Calculated properties

gas-phase oxidative addition NbCp(CO)3 + NH3 → NbH(NH2)Cp(CO)3
functional: ωB97M-V//ωB97X-D3(BJ)
remark: this method missed its lab check on transition metals' reaction enthalpies
reaction Gibbs energy ΔrG at 100 °C and 1 bar: 9.6 kJ/mol
reaction Gibbs energy ΔrG at 200 °C and 1 bar: 24.2 kJ/mol

BCl3 + Si2H6 → BCl2SiH3 + SiH3Cl (silylation, gas phase)
functional: ωB97M-V//ωB97X-D3(BJ)
remark: not checked against measurements
reaction Gibbs energy ΔrG at 100 °C and 1 bar: -5.5 kJ/mol
reaction Gibbs energy ΔrG at 200 °C and 1 bar: -6.8 kJ/mol
reaction Gibbs energy ΔrG at 300 °C and 1 bar: -8.0 kJ/mol
reaction Gibbs energy ΔrG at 400 °C and 1 bar: -9.1 kJ/mol